First-principles data

Q: What does vdW-DF-cx give for a Ge1 N2 Sr1(110) slab (I-42d, No. 122) (t_film = 8.0 Å) (remark: doubtful: it includes the strain energy of another functional's geometry)?
A: The surface formation energy is 1.29 J/m^2.

Q: What does HSE12s give for the (100) surface of Nb7Ru (I4/mmm) (11.4 Å film) (remark: doubtful: it includes the strain energy of another functional's geometry)?
A: The surface formation energy is 2.54 J/m^2.